DFT results

[MACE-MPA-0 (machine-learned potential)] GeP2Se4 (space group I-4m2) (remark: without LO-TO splitting): top optical phonon = 211 cm⁻¹
[PET-OMat-S (machine-learned potential)] K2Hg3Ge2Se8 (space group C2, #5): bulk modulus = 14 GPa
[GGA-PBEsol] Ti2CN (space group P-3m1, #164): density of states within about 0.2 eV of the Fermi level = 0.436 states/eV per atom, mean Fermi velocity = 3.639 10⁵ m/s
[PBE+D3(BJ)] ordered NbMoS2.5Se1.5 (space group P3m1, #156): density = 5.686 g/cm³, mean distance to the nearest neighbour = 2.464 Å, lattice constant a = 3.268 Å, lattice constant c = 24.46 Å, mean distance from the Mo site to its 6 nearest neighbours = 2.450 Å